r2SCAN meta-GGA run on CoTe3 (Pnnm), (001) surface, slab: large finished: COOH adsorption energy (r2SCAN) = -0.57 eV, HCOO adsorption energy (r2SCAN) = -0.80 eV, E_ads(COOH) − E_ads(HCOO) (r2SCAN) = 0.23 eV
DFT-LDA run on Al6Ru2Ni3 (Immm) finished: heat of formation = -0.68 eV atom⁻¹
HSE06 hybrid DFT run on Cs2GeSe3 (C2/m) finished: atomic volume = 39.8 Å³/atom
r2SCAN meta-GGA run on GeSi2N4(10-10) surface (P63/m) (remark: may be polar) finished: surface energy σ = 2.85 J m-2
r2SCAN meta-GGA run on Ru2VY(310) surface (Fm-3m) finished: surface energy σ = 1.73 J m-2
r²SCAN+rVV10 run on Al3GaTe6(100) surface (P1) (remark: may be polar) finished: surface energy σ = 0.50 J m-2
DFT (PBEsol) run on Cu5S3 (C2/m) finished: bulk modulus K = 74 GPa
r2SCAN meta-GGA run on Sn4Zn3CdN8 (P-4) finished: density ρ = 6.64 g/cm^3, energy relative to competing phases = 52 meV per atom, cohesion energy = 3.57 eV atom⁻¹
r2SCAN meta-GGA run on tricalcium dinitride (C2/m), neutral nitrogen-site vacancy (V_N), N-rich growth conditions finished: formation enthalpy = 3.26 eV
r2SCAN meta-GGA run on LiB2(11-23) surface (P6/mmm) finished: surface energy σ = 0.38 J m-2
r²SCAN+rVV10 run on As15Te2S16Br15(001) surface (P1) (remark: may be polar) finished: surface energy σ = 0.27 J m-2
r²SCAN+rVV10 run on MnCs2Se2 (Ibam) finished: mean surface energy of the equilibrium morphology = 0.15 J m-2, fraction of the Wulff shape covered by the predominant {hkl} family = 45 %, Wulff shape flatness = 1.11, equilibrium crystal shape (ECS) elongation = 3.69, formation energy ΔEf for a 5 nm crystallite = -1.194 eV atom⁻¹